## 5-layer stack of MoS2 in AbA BaB AcA CaC AcA stacking, sites lettered from the bottom, anions in capitals
r2SCAN+rVV10 results
remark: not checked against measurements
interlayer binding energy per interface: 22.30 meV/Å^2
electrostatic potential jump from the vacuum below to the vacuum above: -57.0 mV
out-of-plane dipole moment per unit area P_2D (positive upward): -0.505 pC/m

## 5-layer stack of BN in Ab Bc Cb Bc Ab stacking, sites lettered from the bottom, anions in capitals
r2SCAN+rVV10 results
remark: not checked against measurements
interlayer binding energy per interface: 21.42 meV/Å^2
electrostatic potential jump from the vacuum below to the vacuum above: 0.0 mV
out-of-plane dipole moment per unit area P_2D (positive upward): 0.000 pC/m

## 5-layer stack of WSe2 in AbA BcB CaC AcA BaB stacking, sites lettered from the bottom, anions in capitals
r2SCAN+rVV10 results
remark: not checked against measurements
interlayer binding energy per interface: 22.05 meV/Å^2
electrostatic potential jump from the vacuum below to the vacuum above: -48.9 mV
out-of-plane dipole moment per unit area P_2D (positive upward): -0.433 pC/m

## 4L-MoSe₂ in the AbA-BcB-CbC-BcB configuration, sites lettered from the bottom, anions in capitals
r2SCAN+rVV10 results
remark: not checked against measurements
interlayer binding energy per interface: 21.99 meV/Å^2
electrostatic potential jump from the vacuum below to the vacuum above: -49.0 mV
out-of-plane dipole moment per unit area P_2D (positive upward): -0.434 pC/m